Task: estimate the PBEsol on HSE06 geometries result for a S substitutional on O complexed with a vacant O site (SO–VO) in α-quartz silicon(IV) oxide (P3_221, no. 154) (charge +1, spin 1/2, about C1 symmetry, nucleus: Si with 4 O at 1.58 to 1.81 Å, part of the defect, 4.5 Å from the atom with the most spin) (remark: this charge is never the stable one; the isotropic part lacks core polarization).
Answer: Si-29 contact hyperfine constant -0.18 MHz and anisotropic HF interaction constant b for ²⁹Si (defined by A∥ = a + 2b) -0.22 MHz

Task: estimate the HSE result for Mg on Si's site next to interstitial O in 4H-SiC (P63mc) (4H polytype, charge +1, spin 1/2, on the quasi-cubic site of Si, about C1 symmetry, nucleus: Si with 4 C at 1.86 to 1.88 Å, 1.86 Å from the atom with the most spin, the higher in isotropic coupling's size of 2 such) (remark: the isotropic part lacks core polarization).
Answer: Si-29 contact hyperfine constant 30.0 MHz and anisotropic HF interaction constant b for ²⁹Si (defined by A∥ = a + 2b) 0.66 MHz

Q: What does PBEsol on HSE06 geometries give for a Zn substitutional complexed with interstitial Ni (Zn_Si–Ni_i) in diamond cubic elemental silicon (charge 0, spin 1, about C3v symmetry, nucleus: Si with 4 Si at 2.35 to 2.37 Å, 4.3 Å from the atom with the most spin, mean of 6 alike) (remark: the ground state is unsure; the isotropic part lacks core polarization)?
A: The Si-29 contact hyperfine constant is -3.62 MHz and the anisotropic HF interaction constant b for ²⁹Si (defined by A∥ = a + 2b) is -1.41 MHz.

Q: What does r2SCAN on HSE06 geometries give for Cr on Si's site in Si2N2O (Cmc21) (charge +1, spin 1/2, about C1 symmetry, nucleus: Si with 1 O at 1.61 Å and 3 N at 1.71 to 1.76 Å, 3.07 Å from the atom with the most spin) (remark: the isotropic part lacks core polarization)?
A: The Si-29 contact hyperfine constant is -13.3 MHz and the anisotropic HF interaction constant b for ²⁹Si (defined by A∥ = a + 2b) is -0.93 MHz.